First-principles data

compound	space group	case	functional	remark	formation enthalpy [eV atom⁻¹]
CrNb3C2N2	P3m1	-	r2SCAN+rVV10	-	-0.66
L21 MnCo2Sb	-	-	r2SCAN	-	-0.19
WMo2S4Se2	P-6m2	-	r2SCAN+D3(BJ)	-	-0.89
CdMg2ZnS4	P3m1	P3m1 order with 30% unlike pairs	BLYP	doubtful: it includes the strain energy of another functional's geometry	-1.18